Calculated properties

A Mn_In center in bixbyite indium sesquioxide (Ia-3, #206) (In site in a shell of 6 O, mean radius 2.19 Å, charge states +1 and 0 with net moments of 3 μB and 4 μB respectively, the +1 state being metastable) was studied in hybrid DFT (HSE06) (remark: such energies were too low in their lab check), where its vertical photoionization energy for electron emission from charge state 0 equals 2.25 eV.

Within r²SCAN+rVV10 on rev-vdW-DF2 geometries, an ordered monolayer of the silanetriol C10H7F17O3Si (O-H* + R-Si(OH)3 → O-Si(OH)2R* + H2O, R = 1H,1H,2H,2H-perfluorodecyl) on Si(111), with one OH on each top Si atom (molecules packed at 3.13 per nm², 2 to a cell) (remark: this kind of calculation missed its lab check; such changes were mostly too negative; the silanes aren't cross-linked) is found to have a work function change upon coating (vacuum level shift, no band bending) of 0.97 eV.

Within PBEsol on HSE06 geometries, a Ni_Hf center in hafnium orthosilicate (I41/amd, #141) (charge 0, spin 1, about C1 symmetry, nucleus: Si with 4 O at 1.61 to 1.64 Å, 3.58 Å from the atom with the most spin) is found to have a Voronoi spin population of the atom of 0.005 electrons.

Within HISS, Ga_Si near the SiO2/GaN heterointerface on the polar faces (5.7 Å into the amorphous SiO2 from interface 2, the N face, (000-1), of GaN against SiO2, at a site bonded to 4 O, Fermi level at the VBM of GaN, against α-Ga and Si) (remark: one site in one model; a hybrid's energy for a metal is a doubtful reference; not checked against measurements) is found to have a ΔH_f (q = 0) of 5.98 eV and a ΔH_f (q = -1) of 6.91 eV.